First-principles data

Compound, Case, Method, Remark, Result
β-(Al0.375Ga0.625)2O3/β-AlGaO3 (substrate: β-(Al0.375Ga0.625)2O3(010)), -, a dielectric-dependent hybrid+SOC, this method failed a lab check: barrier for holes, valence band offset (first layer relative to the second layer) 0.029 eV
Au on Ge(001), -, r2SCAN, -, interfacial energy 0.48 J/m^2
HgCdTe2(001) (P-4m2) [zincblende (100)] covered by Ta2Se(001) (P4/nmm), -, r2SCAN+rVV10, this method failed a lab check: work of separation, ideal work of separation 0.37 J/m^2
CdMgTe (Cd fraction 0.125)/HgCdTe (Hg fraction 0.625) (substrate: CdTe(001)), -, HSE06+SOC, -, conduction band offset (second layer relative to the first layer) -1.570 eV; valence band offset (first layer relative to the second layer) -0.860 eV; calculated band gap of the first layer 2.640 eV; calculated band gap of the second layer 0.210 eV
Al in place of Si at the interface of Y3Si5(0001) on Si(111), 1.3×10¹⁴ per cm², HSE06, an idealized interface; the same calculation in r2SCAN failed its lab check, "n-type SBH 0.49 eV; Schottky barrier height to p-type material, φBp 0.66 eV"
"a-HfO2/largely disordered Cd interface, interfacial oxygen 2 nm⁻²", -, r2SCAN, a learned potential made the glass, work function of the separated electrode 4.966 eV; W_sep (unrelaxed) 2.343 J/m^2
YCu2/6H-SiC(000-1), -, r2SCAN, -, interfacial energy 1.20 J/m^2
a-Ga0.6La0.4O1.5/GaN interface, -, r2SCAN with hybrid band edges, a learned potential made the glass; this method failed a lab check: barrier for electrons, conduction band offset (insulator relative to the semiconductor) 1.182 eV
N-doped TiSi(111)/Si(001) interface (N on Si site), areal density 1.12 × 10¹⁴ cm⁻², r2SCAN, another sort of site lies lower; an idealized interface; this method failed its lab check, change in n-type Schottky barrier height (doped − undoped) 0.07 eV
Pnma YScO3(100) on Fm-3m Rh(110), -, r2SCAN+rVV10, an idealized interface; this method failed its lab check, reciprocal of the frozen-ion interface capacitance per unit area -0.5 m²/F; clamped-ion EOT penalty -0.2 Å
La2Si2O7(001) (P2_1/c) covered by Al2O3(100) (C2/m), -, r2SCAN+rVV10, -, ideal work of separation 1.09 J/m^2; shortest interfacial contact distance 1.84 Å; interface dipole Δ 0.81 eV
InAs/AlGaSb (Al fraction 0.4375) (substrate: GaSb(001)), -, HSE06+SOC, -, conduction band offset (second layer relative to the first layer) 1.258 eV; valence band offset (first layer relative to the second layer) -0.401 eV; calculated band gap of the first layer 0.263 eV; calculated band gap of the second layer 1.120 eV
Zn on AlSb(110), -, r2SCAN with HSE06 band edges, this method failed a lab check: a barrier's change between two contacts on one III–V crystal; this method failed a lab check: a barrier's change between two nitrides or other such compounds on Si or Ge, n-SBH 0.98 eV; p-SBH 0.59 eV
ScAl3N4(010) (Cm) [wurtzite (11-20)] covered by YSi2(103) (I4_1/amd), -, r2SCAN+rVV10, this method failed a lab check: work of separation, ideal work of separation 1.38 J/m^2
TaB/Ge(110), -, r2SCAN, -, interfacial energy 1.85 J/m^2
monolayer SnO supported on Nb2CS2, -, r2SCAN+rVV10, -, Wad (unrelaxed) 0.260 J/m^2; monolayer–substrate separation 3.448 Å; WF of the contact 5.822 eV; vacuum level change (sheet-covered minus bare surface) -0.592 eV
P4/nmm TaMoN(001) on F-43m AlSb(100), -, r2SCAN+rVV10, -, shortest interfacial contact distance 1.92 Å; interface dipole Δ -1.90 eV
MoTe2(0001) (P6_3/mmc) covered by Zr2Se(010) (Pnnm), -, r2SCAN+rVV10, -, shortest interfacial contact distance 2.94 Å; interface dipole Δ -0.35 eV
"a-Al2O3/largely disordered Zr3Cd interface, interfacial oxygen 7 nm⁻²", -, r2SCAN with HSE06 band edges, a learned potential made the glass; doubtful, p-SBH 4.686 eV
TiCu on InAs(110), -, r2SCAN, -, interfacial energy -0.16 J/m^2
Gd3Si5/AlP(001), -, r2SCAN, -, interfacial energy 0.43 J/m^2
AlAsP (P fraction 0.3125)/AlAs (substrate: GaAs(001)), -, HSE06+SOC, -, conduction band offset (second layer relative to the first layer) 0.147 eV; valence band offset (first layer relative to the second layer) -0.105 eV; calculated band gap of the first layer 1.930 eV; calculated band gap of the second layer 1.971 eV
monolayer h-BN supported on TaN(110), -, r2SCAN+rVV10, -, Wad (unrelaxed) 1.411 J/m^2; monolayer–substrate separation 2.677 Å; WF of the contact 4.199 eV; vacuum level change (sheet-covered minus bare surface) -0.863 eV
Y/6H-SiC(000-1), -, r2SCAN with HSE06 band edges, this method failed its lab check, n-SBH 1.93 eV; p-SBH 0.98 eV
Cu(100) (Fm-3m) covered by NbN(10-10) (P-6m2), -, r2SCAN+rVV10, -, ideal work of separation 2.02 J/m^2; shortest interfacial contact distance 2.00 Å; CPD 0.89 eV
BP(110) (F-43m) covered by FeCo(110) (Pm-3m), -, r2SCAN+rVV10, this method failed a lab check: work of separation, ideal work of separation 3.13 J/m^2
TbTe(100) (Fm-3m) covered by Nb(100) (Im-3m), -, r2SCAN+rVV10, -, ideal work of separation 1.88 J/m^2; shortest interfacial contact distance 2.79 Å; CPD 0.51 eV
BAs(111)B (F-43m) covered by Sn(101) (I4_1/amd), -, r2SCAN+rVV10, -, shortest interfacial contact distance 2.24 Å; interface dipole Δ -0.93 eV
Ba2NF(10-14) (R-3m) covered by Pt(100) (Fm-3m), -, r2SCAN+rVV10, -, shortest interfacial contact distance 1.88 Å; interface dipole Δ 3.54 eV
a-Mg0.7P0.3O1.45/4H-SiC interface, -, r2SCAN with hybrid band edges, a learned potential made the glass, valence band offset (semiconductor relative to the insulator) 2.89 eV
P-3m1 Er2O2Se(01-11) on Pbcm TlF(100), -, r2SCAN+rVV10 with HSE06 band edges, 4f levels left out, valence band offset (film relative to the substrate) 1.40 eV; conduction band offset (film relative to the substrate) 0.88 eV
a-La0.9Al0.1O1.5/GaN interface, -, r2SCAN, a learned potential made the glass, density of the dielectric 5.835 g/cc; insulator ε∞ 4.055